PBEsol run on silver diffusion along the CSL heterointerface of Cu(111) and Ti(0001), 4:3 coincidence cell, rotation angle 30°, Ti strained by -0.6% and -0.6% (remark: the same calculation in r2SCAN missed its lab check; an idealized interface; may depend on the cell's width) finished: energy of the Ag interstitial/interstitialcy relative to the lowest-energy Ag configuration there = 1.59 eV